| compound | space group | theory | result |
|---|---|---|---|
| Cu3(PO4)2 | P21/c | r²SCAN+U | avg. Bader charge (Cu) 1.31 e; avg. Bader charge (P) 3.88 e; avg. Bader charge (O) -1.46 e |
| SrYGaS4 | P21/m | r2SCAN | valence-band separation Ev1 − Ev2 0.38 eV |
| tetragonal caesium bifluoride | - | r2SCAN | average Bader volume of Cs 35.3 Å^3; average Bader volume of H 1.0 Å^3; average Bader volume of F 18.0 Å^3 |
| LaMg7Ag5 intermetallic | Imm2 | r2SCAN | nearest-neighbour spacing d(Ag–Ag) 2.78 Å; NN Mg–Ag separation 2.81 Å; nearest-neighbour spacing d(Mg–Mg) 3.00 Å; NN La–Mg separation 3.30 Å |
| Na3CoIn3O8 (sodium cobalt indium oxide) | R-3m | r²SCAN+U | valence band effective density of states Nv at 300 K 3.1e+20 cm^-3; energy separation to the next valence band of the same spin 0.00 eV; energy offset to the valence-band maximum of the other spin channel 0.11 eV |
| Ca2Cu4SnGe3 | P-4m2 | r2SCAN | hyperbolic spectral bandwidth Δ(ħω) 0.00 eV; ⟨ε2^inter⟩ (800–2500 nm) 26 |
| TbAu2Al2 intermetallic | P4/nmm | r2SCAN | CIE L* 75; CIELAB red-green coordinate a* 7; yellowness (b*) 4; chroma (C*ab) 8 |
| PdTi2Se6 (palladium titanium selenide) | C2/m | r²SCAN+rVV10 | avg. Bader charge (Pd) 0.14 e; avg. Bader charge (Ti) 1.62 e; avg. Bader charge (Se) -0.56 e |
| BaLaNiO4 (barium lanthanum nickel oxide) | I4mm | r²SCAN+U | position of the reflectivity dip 500 nm; R at the reflectance dip 11 % |
| Nb4O5 (niobium oxide) | P4_2/nmc | HSE06 | computed bandgap energy 0.87 eV |
| Nb4CN | C2/m | r2SCAN | 4d-projected electron count per Nb site in the occupied bands 3.9; normalized first moment of the occupied Nb 4d projected density of states about EF -2.81 eV; 2p-projected electron count per C site in the occupied bands 3.2; normalized first moment of the occupied C 2p projected density of states about EF -4.74 eV; 2p-projected electron count per N site in the occupied bands 4.0; normalized first moment of the occupied N 2p projected density of states about EF -6.26 eV |
| LaPd8Al4 intermetallic | I4/mmm | r2SCAN | La-site Vzz -1.75 ×10²¹ V/m²; EFG asymmetry (La) 0.00; La quadrupolar coupling magnitude 8.72 MHz; maximum lanthanum nuclear quadrupole resonance (NQR) frequency 1.87 MHz; Al-site Vzz 1.81 ×10²¹ V/m²; EFG asymmetry (Al) 0.02 |
| ZnGa2Cl6 (zinc gallium chloride) | C2/c | r²SCAN+rVV10 | 3d-projected electron count per Zn site in the occupied bands 10; VBM-referenced center of mass of the occupied Zn 3d partial DOS -5.27 eV; 4s-projected electron count per Ga site in the occupied bands 1.0; VBM-referenced center of mass of the occupied Ga 4s partial DOS -6.13 eV; 4p-projected electron count per Ga site in the occupied bands 1.6; 3p-projected electron count per Cl site in the occupied bands 5.4 |
| Na2AcPuSe4 (sodium actinium plutonium selenide) | P2/m | r²SCAN+rVV10 | hole eff. mass (5° from c) 3.4 m_0; b-axis hole effective mass 6.3 m_0; hole effective mass at 5° from the a* axis 20 m_0 |
| Au14InSb (gold indium antimonide) | Amm2 | r2SCAN | density of states at the Fermi energy 0.29 per eV per atom |
| Ca6AgIn2 intermetallic | P4_2/mnm | r2SCAN | 4d-projected electron count per Ag site in the occupied bands 9.9; normalized first moment of the occupied Ag 4d projected density of states about EF -5.20 eV; 5s-projected electron count per In site in the occupied bands 1.6; normalized first moment of the occupied In 5s projected density of states about EF -5.31 eV; 5p-projected electron count per In site in the occupied bands 3.8; normalized first moment of the occupied In 5p projected density of states about EF -1.26 eV |
| Rb4Np3SbTe8 | R-3m | r²SCAN+rVV10 | VBM-referenced center of mass of the occupied Sb 5s partial DOS -9.00 eV; 5p-projected electron count per Sb site in the occupied bands 2.5; 5s-projected electron count per Te site in the occupied bands 1.7; VBM-referenced center of mass of the occupied Te 5s partial DOS -10.71 eV; 5p-projected electron count per Te site in the occupied bands 4.7; VBM-referenced center of mass of the occupied Te 5p partial DOS -2.23 eV |
| Hf3RhPd2Al3 intermetallic | P-62m | r2SCAN | elastic stiffness C11 213 GPa; elastic stiffness C12 114 GPa; elastic stiffness C13 160 GPa; elastic stiffness C33 134 GPa; elastic stiffness C44 90.5 GPa |
| CaVO(AsO4) | P21 | r²SCAN shifted to the HSE06 gap | computed onset–gap separation (E_onset − E_gap) 0.10 eV; direct optical absorption onset E_onset at 10 μm⁻¹ 2.33 eV; α_dir(589 nm) 0.00 per μm; ideal solar cell efficiency η (thickness L = 0.5 μm, direct absorption) 15.0 % |
| Zr4InC2Sb | P-6m2 | r2SCAN | average Bader volume of Zr 14.3 Å^3; average Bader volume of In 29.8 Å^3; average Bader volume of C 15.2 Å^3; average Bader volume of Sb 28.4 Å^3 |
| ScGa2MoO6 (scandium gallium molybdenum oxide) | C2/c | HSE06 | largest sphere-integrated Mo moment magnitude 1.76 μB |
| Rb2AgAlH6 | I4/mmm | r2SCAN | NN Al–H separation 1.73 Å; NN Ag–H separation 1.76 Å; NN Rb–H separation 2.90 Å |
| Ba2Ag5Ga3 intermetallic | P-4m2 | r2SCAN | shear modulus μ 18.0 GPa; Young's modulus 48.7 GPa; Poisson's ratio σ 0.35; mass density 7.18 g/cm³; bulk modulus (K) 53.9 GPa; A^U 0.56 |
| RbK2AgO (rubidium potassium silver oxide) | P4/mmm | HSE06 | computed minimum direct energy gap 1.27 eV; computed SOC-corrected band gap 1.15 eV |